First-principles data

## tetragonal Sr2Pd4Bi3Sb (P-4m2, No. 115)
r2SCAN+rVV10 results
imaginary part of the interband dielectric function at 3 eV: 8.3
imaginary part of the interband dielectric function at 5 eV: 7.5

## monoclinic Y4Pt3Cu (Pm, No. 6)
DFT (r2SCAN) results
imaginary part of the interband dielectric function at 3 eV: 12
imaginary part of the interband dielectric function at 5 eV: 7.0